1. clean ruthenium (0001) surface, reaction Ru(dmbd)(CO)3 → Ru(dmbd)(CO)2* + CO* (Ru(dmbd)(CO)3 = tricarbonyl(2,3-dimethylbutadiene)ruthenium) at a full inhibitor layer of ethanol (bound by EtOH → C2H5O* + ½ H2; 5.7 per nm²), less one molecule per cell,, 1.57 nm² cell: r2SCAN+rVV10 (remark: the inhibitors move aside, over an unknown barrier) min of the two reacting Ru-C distances at the TS 1.88 angstrom, max of the two reacting Ru-C distances at the TS 2.57 angstrom, transition-state Ru–Ru distance between the reacting atoms 2.76 angstrom
2. clean copper (111) surface, reaction Ru(tmm)(CO)3 → Ru(tmm)(CO)2* + CO* (Ru(tmm)(CO)3 = tricarbonyl(trimethylenemethane)ruthenium) at a full inhibitor layer of benzenethiol (bound by PhSH → C6H5S* + ½ H2; 5.4 per nm²), less one molecule per cell,, 1.48 nm² cell: r2SCAN+rVV10 (remark: the inhibitors move aside, over an unknown barrier) Ru–C distance between the reacting atoms in the transition state 2.53 angstrom, C–Cu distance between the reacting atoms in the transition state 1.86 angstrom
3. bare TiN(100) slab, reaction Ru(dmbd)(CO)3 → Ru(dmbd)(CO)2* + CO* (Ru(dmbd)(CO)3 = tricarbonyl(2,3-dimethylbutadiene)ruthenium) at a full inhibitor layer of acetylacetone (enol) (bound by Hacac → C5H7O2* + ½ H2; 3.4 per nm²), less one molecule per cell,, 1.78 nm² cell: r2SCAN+rVV10 Ru–C distance between the reacting atoms in the transition state 2.75 angstrom, Ru–N distance between the reacting atoms in the transition state 4.13 angstrom, C–Ti distance between the reacting atoms in the transition state 2.41 angstrom